Calculated properties

[DFT-r2SCAN] LiB6C (Amm2): hole mass (along c) = 0.35 m_e, hole mass (along a) = 0.48 m_e, hole mass (along b) = 1.6 m_e
[DFT-r2SCAN] Cr2C (P-3m1) (remark: With all its spins parallel, the crystal lies 56 meV per spin above this order in r2SCAN, which is far less than in the model. So its spins don't follow the model, and none of these values can be relied on): mean spins with what they induce (Cr) = 1.32 μB